Task: estimate the HSE06 on r2SCAN geometries result for an O atom (bonded to 2 In and 1 Ga; 3.83 Å from the defect) at interstitial H (charge -1; as H on metal; nearest metals Zn at 1.7 Å, Ga at 1.7 Å, Ga at 3.1 Å, In at 3.4 Å and In at 3.4 Å) in non-crystalline InGaZnO4 (remark: such values missed their lab check; a learned potential made the glass; usually not the lowest form at this charge; includes a lasting rearrangement of the glass).
Answer: quadrupole coupling C_Q of ¹⁷O 5.48 MHz